{"compound": "Ruddlesden–Popper Sr3Ti2O7", "space_group": "I4/mmm", "system": "Mo substituting for Sr (12-fold site), 8.33% Mo", "method": "r2SCAN", "net spin moment of the cell [μB]": 4}
{"compound": "monoclinic CaWO4", "space_group": "C2/c", "system": "Hf_{Ca} defect, sublattice concentration 1/4", "method": "MGGAC", "remark": "doubtful: the moment doesn't fit the electron count, so bands are partly filled on this k-mesh", "net spin moment of the cell [μB]": 1.108, "largest spin moment on one atom [μB]": 0.768}
{"compound": "L12 TiCo3", "space_group": "Pm-3m", "system": "Bi_{Ti} defect, sublattice concentration 1/8", "method": "WC", "remark": "doubtful", "net spin moment of the cell [μB]": 18.52}
{"compound": "monoclinic NaAlSe2", "space_group": "C2/c", "system": "I_{Se} defect, sublattice concentration 1/16", "method": "AM05", "remark": "doubtful: the moment doesn't fit the electron count, so bands are partly filled on this k-mesh", "net spin moment of the cell [μB]": 0.890, "largest spin moment on one atom [μB]": 0.398}
{"compound": "orthorhombic AgRhGeS4", "space_group": "Imma", "system": "Sb_{S} defect (next to 1 Ag, 1 Ge and 2 Rh), sublattice concentration 1/16", "method": "HSE06", "remark": "doubtful", "net spin moment of the cell [μB]": 0.500, "largest spin moment on one atom [μB]": 0.074}
{"compound": "tetragonal Rb2TeO2F4", "space_group": "I4/m", "system": "neutral V_{F} defect, calculated in a cell of 36 atoms", "method": "PBEsol", "net spin moment of the cell [μB]": 1, "largest spin moment on one atom [μB]": 0.289}
{"compound": "rhombohedral BiFeO3", "system": "Sr_{Bi} defect, sublattice concentration 1/8", "method": "r2SCAN", "net spin moment of the cell [μB]": 1, "largest spin moment on one atom [μB]": 3.881}
{"compound": "orthorhombic MgCoCrS4", "space_group": "Imma", "system": "P_{S} defect (next to 2 Co, 1 Cr and 1 Mg), sublattice concentration 1/16", "method": "PBEsol+U", "remark": "doubtful: the moment doesn't fit the electron count, so bands are partly filled on this k-mesh", "net spin moment of the cell [μB]": 12.33, "largest spin moment on one atom [μB]": 3.219}
{"compound": "hexagonal Bi2Ge3O9", "space_group": "P6_3/m", "system": "H_{O} defect (next to 1 Ge), sublattice concentration 1/18", "method": "PBEsol", "net spin moment of the cell [μB]": 1, "largest spin moment on one atom [μB]": 0.128}
{"compound": "trigonal CsHgBiF6", "space_group": "P312", "system": "neutral V_{F} defect, calculated in a cell of 27 atoms", "method": "r2SCAN", "net spin moment of the cell [μB]": 1}
{"compound": "tetragonal Ca3Ga2O6", "space_group": "I4/mmm", "system": "N_{O} defect (2-fold site), 4.17% N doping", "method": "r2SCAN+D3(BJ)-ATM", "net spin moment of the cell [μB]": 1, "largest spin moment on one atom [μB]": 0.646}
{"compound": "rhombohedral ordered Cd0.25Zn0.75Se", "space_group": "R3m", "system": "neutral V_{Zn} defect (site 1 of 3), calculated in a cell of 32 atoms", "method": "r2SCAN", "remark": "doubtful: the moment doesn't fit the electron count, so bands are partly filled on this k-mesh", "net spin moment of the cell [μB]": 1.535, "largest spin moment on one atom [μB]": 0.195}
{"compound": "Ba2HoNbO6", "space_group": "Fm-3m", "system": "Rb substituting for Ba, 1 in 8", "method": "PBEsol", "net spin moment of the cell [μB]": 17, "largest spin moment on one atom [μB]": 3.960}
{"compound": "rhombohedral MgLa2GeO6", "space_group": "R-3", "system": "Pb_{La} defect, sublattice concentration 1/6", "method": "PBEsol", "net spin moment of the cell [μB]": 0.985, "largest spin moment on one atom [μB]": 0.186}
{"compound": "Cu2MoSe4", "system": "V substituting for Mo in a sheet, 1 in 4", "method": "r2SCAN", "remark": "doubtful", "net spin moment of the cell [μB]": 0.500, "largest spin moment on one atom [μB]": 0.064}
{"compound": "triclinic Ba2NiTe4O10Cl2", "space_group": "P-1", "system": "As_{O} defect (site 5 of 5), sublattice concentration 1/20", "method": "BEEF-vdW", "net spin moment of the cell [μB]": 2.998, "largest spin moment on one atom [μB]": 1.526}
{"compound": "orthorhombic TiVO4", "space_group": "Pmc2_1", "system": "Fe_{V} defect, sublattice concentration 1/4", "method": "SOGGA", "remark": "doubtful: the moment doesn't fit the electron count, so bands are partly filled on this k-mesh", "net spin moment of the cell [μB]": 5.803, "largest spin moment on one atom [μB]": 3.617}
{"compound": "3R beta-CuCNS", "space_group": "R3m", "system": "Co_{Cu} defect, 25% Co doping", "method": "PBEsol+SOC", "net spin moment of the cell [μB]": 1.998, "largest spin moment on one atom [μB]": 1.615, "largest orbital moment on one atom, in size [μB]": 0.167}
{"compound": "triclinic LaYTiO5", "space_group": "P1", "system": "neutral Ti_{La} defect, calculated in a cell of 32 atoms", "method": "r2SCAN+rVV10", "net spin moment of the cell [μB]": 1, "largest spin moment on one atom [μB]": 0.444}
{"compound": "trigonal ordered In0.875Ga0.125P0.625As0.375", "space_group": "P3m1", "system": "neutral V_{P} defect (site 2 of 5), calculated in a cell of 48 atoms", "method": "LDA", "remark": "doubtful", "net spin moment of the cell [μB]": 0.000, "largest spin moment on one atom [μB]": 0.000}
{"compound": "rhombohedral SrBi2O4", "space_group": "R-3m", "system": "Pb_{Bi} defect, sublattice concentration 1/8", "method": "vdW-DF", "net spin moment of the cell [μB]": 0.997, "largest spin moment on one atom [μB]": 0.219}
{"compound": "orthorhombic SrO2", "space_group": "Cmcm", "system": "La_{Sr} defect, sublattice concentration 1/12", "method": "WC", "net spin moment of the cell [μB]": 1, "largest spin moment on one atom [μB]": 0.348}
{"compound": "rhombohedral CsCrSe2", "space_group": "R-3m", "system": "Cl_{Se} defect, sublattice concentration 1/14", "method": "r2SCAN+rVV10", "net spin moment of the cell [μB]": 22, "largest spin moment on one atom [μB]": 3.366}
{"compound": "cubic YMn7O12", "space_group": "Im-3", "system": "neutral V_{Mn} defect (4-fold site), calculated in a cell of 40 atoms", "method": "HSE12", "remark": "not the ground state", "net spin moment of the cell [μB]": 49, "largest spin moment on one atom [μB]": 3.694}